Simulation summary

HSE06 predicts that diffusion of the Al interstitial or interstitialcy along the Σ5 (210)[001] symmetric tilt grain boundary in diamond-cubic Si (charge +1) (remark: not checked against measurements; no finite-size charge correction) has a diffusion barrier along [001] of 0.61 eV and a diffusion barrier along [1-20] of 1.55 eV.
RPBE predicts that diffusion of the Si vacancy in bulk B20 CoSi (remark: the same calculation in r2SCAN missed its lab check; not relaxed in its magnetic state) has a migration energy (Em) of 0.92 eV.
RPBE gives an Ir self-interstitial in IrSi (space group Pnma, orthorhombic) (remark: the same calculation in r2SCAN missed its lab check on diffusion in compounds; the perfect crystal would probably distort at 0 K; a lower path may exist; the crystal distorts easily, so it may depend on the cell) a migration energy along a of 2.01 eV and a migration energy Em (∥ c) of 2.01 eV.
RPBE on r2SCAN geometries gives Zr migration by the vacancy mechanism in TiAl3 (space group I4/mmm) (on Al's site, paired with a vacancy of Al) (remark: not checked against measurements; an upper bound; activation energies built on it missed their lab check) an in-plane migration barrier, (001) plane of 1.62 eV, an upper-bound activation energy for migration in three dimensions of 2.28 eV and a highest transition-state energy among the impurity hops, referenced to the ground-state impurity–vacancy complex of 1.13 eV.
PBEsol on r2SCAN geometries gives Au_i migration in Ta2N (space group P-31m, trigonal) (remark: not checked against measurements) an in-plane migration barrier, (001) plane of 1.46 eV, a migration barrier in all three dimensions of 2.69 eV and a formation energy of the highest transition state for Au migration, referenced to bulk Au of 8.73 eV.
PBEsol predicts that Mn_i migration in baddeleyite (ZrO2) (path: the lowest for long-range travel along one line, charge +3) (remark: not checked against measurements) has a barrier height for migration of 2.64 eV.
HSE06 on r2SCAN geometries predicts that Ag_i migration in ZrN (space group Fm-3m, cubic) (remark: not checked against measurements; a hybrid on so coarse a k-mesh is unreliable in a metal) has a migration barrier in all three dimensions of 1.56 eV.
PBEsol on r2SCAN geometries predicts that vacancy-mediated migration of Co in Ta2C (space group P-3m1, trigonal) (substitutional on the Ta site, paired with V_Ta) (remark: not checked against measurements; activation energies built on it missed their lab check) has an in-plane migration barrier, (001) plane of 2.99 eV, an upper-bound activation energy for migration in three dimensions of 4.53 eV and a highest transition-state energy among the impurity hops, referenced to the ground-state impurity–vacancy complex of 2.68 eV.